DFT results

Q: What does r2SCAN meta-GGA give for polarite (Pd2PbBi)?
A: The mismatch between the occupied Pd d states and those of Cu is 0.25 eV.

Task: estimate the r2SCAN meta-GGA result for MgPd2Pb (space group Fm-3m).
Answer: mismatch between the occupied Pd d states and those of Cu 0.14 eV